Within HSE06 on r2SCAN geometries, the 36 In atoms in amorphous indium gallium zinc oxide with an atomic ratio of In:Ga:Zn = 2:1:1 (defect-free, melt-quenched sample 7) (remark: such values missed their lab check, which had only other elements; a learned potential made the glass) is found to have a mean absolute C_Q(¹¹⁵In) (all sites) of 194 MHz, a mean absolute value of C_Q (e²qQ/h) for ¹¹⁵In in the 3 InO4 polyhedra of 288 MHz, a mean absolute value of C_Q (e²qQ/h) for ¹¹⁵In in the 17 InO5 polyhedra of 181 MHz and a mean absolute value of C_Q (e²qQ/h) for ¹¹⁵In in the 16 InO6 polyhedra of 191 MHz.
Within HSE06 on r2SCAN geometries, a-InGaZnO4 (low density, 5.53 g/cc) (in the absence of defects) (remark: such values missed their lab check, which had only other elements; a learned potential made the glass) is found to have an average magnitude of the ¹¹⁵In quadrupole coupling constant C_Q (mean of 8 melt-quenched structures) of 217 MHz, a ¹¹⁵In NMR quadrupolar coupling C_Q (mean absolute value, minimum over 8 melt-quench models) of 198 MHz, a mean absolute C_Q(¹¹⁵In), max. of 8 quenched samples of 239 MHz and a scatter (1σ) of the mean size of the quadrupole coupling C_Q of ¹¹⁵In (over 8 quenched samples) of 13 MHz.